DFT results

- trigonal alumina (Al2O3) in P3121, (0001) surface plane, t_film = 11.0 Å: PBEsol surface energy 1.48 J/m2 [experiment: Al2O3 (phase not stated): mean surface energy 0.905 J/m² (polycrystal)]
- tetragonal nickel oxide (NiO) in P42/mmc, (101) surface plane, t_film = 12.1 Å: PBEsol surface energy 1.22 J/m2
- monoclinic GaScO3 in C2/m, (100) surface plane, t_film = 12.7 Å: PBE surface energy 0.51 J/m2
- LaAgO2 in R-3m, (11-20) surface, 5.7 Å film: PBEsol surface energy 0.78 J/m2
- hexagonal NbTaN2 in P-6m2, (11-20) surface plane, t_film = 4.4 Å: PET-OMAD-S (machine-learned potential) surface energy 2.95 J/m2
- Ni in Fm-3m, (111) surface, 8.1 Å film: PET-OMat-S (machine-learned potential) surface energy 2.05 J/m2 [experiment: Ni (Fm-3m): mean surface energy 2.28 J/m²]
- orthorhombic HfPbS3 in Pnma, (010) surface plane, t_film = 3.8 Å: SevenNet-0 (machine-learned potential) surface energy 0.28 J/m2
- hexagonal FeCo in P-6m2, (11-20) surface plane, t_film = 5.0 Å: PBE (remark: not the ground state) surface energy 2.07 J/m2
- PtCdAl2 in P-3m1, (10-10) surface, 3.6 Å film: PET-OMAD-S (machine-learned potential) surface energy 1.09 J/m2
- stishovite (SiO2) in P42/mnm, (110) surface, 15.0 Å film: SevenNet-0 (machine-learned potential) surface energy 1.17 J/m2 [experiment: SiO2 (amorphous, fused silica): mean surface energy 0.3 J/m² (approximate, solid-vapour)]
- chalcopyrite magnesium silicon nitride, (110) surface plane, t_film = 8.1 Å: PBE+D3(BJ) (remark: doubtful: it includes the strain energy of another functional's geometry) surface energy 2.56 J/m2
- Mg4ZnO5 in C2/m, (100) surface, 17.2 Å film: PBE (remark: doubtful: it includes the strain energy of another functional's geometry) surface energy 2.98 J/m2
- rhombohedral AlAg in R-3m, (11-20) surface plane, t_film = 8.8 Å: PET-OMAD-S (machine-learned potential) surface energy 1.15 J/m2
- rhombohedral Sn2PbAu2Mg in R3m, (11-20) surface plane, t_film = 6.9 Å: r2SCAN (remark: doubtful: it includes the strain energy of another functional's geometry) surface energy 0.66 J/m2
- PdAg2 in C2/m, (100) surface, 16.9 Å film: MACE-MPA-0 (machine-learned potential) surface energy 1.15 J/m2
- rock-salt hafnium carbide, (001) surface plane, t_film = 20.9 Å: PBE surface energy 1.72 J/m2 [experiment: HfC (phase not stated): mean surface energy 2.13 J/m² (1723 K, multiphase equilibrium)]